PET-OMat-S (machine-learned potential) run on Hf₃Te (100) (space group I4̄, no. 82), 11.1 Å thick finished: surface energy = 1.40 J/m²
r2SCAN+SOC run on Y3Cu8Ga (space group Cm), Ta substituting for Y (next to 12 Cu, 1 Ga and 3 Y), 1 in 9 finished: density of states within about 0.4 eV of the Fermi level = 0.537 states/eV per atom
DD-r2SCANH run on K₂Mg₂O₇Si₂ (space group P3̄1m, no. 162) finished: calculated widest gap near the Fermi level = 9.291 eV, calculated gap between filled and empty levels = 9.291 eV
PBEsol run on ZrIrGa2 (space group Cmcm), (010) surface, 9.7 Å film finished: density of states within about 0.2 eV of the Fermi level = 0.632 states/eV per atom
HSEsol run on Pb₆Se₅ (space group C2/m, no. 12), Bi_Pb defect (site 2 of 2), site fraction 1/18 finished: density of states within about 0.4 eV of the Fermi level = 0.201 states/eV per atom
r2SCAN run on ordered Hg₀.₅Zn₀.₅S₀.₇₅Se₀.₂₅ (space group Cm, no. 8) finished: formation energy = -0.57 eV per atom
rev-vdW-DF2 run on GeMoRu (112̄0) (space group P6̄m2, no. 187), 10.5 Å thick finished: work function = 4.79 eV
PBEsol run on C₂Ta₃ (101̄1) (space group R3̄c, no. 167), 9.0 Å thick finished: density of states within about 0.2 eV of the Fermi level = 0.540 states/eV per atom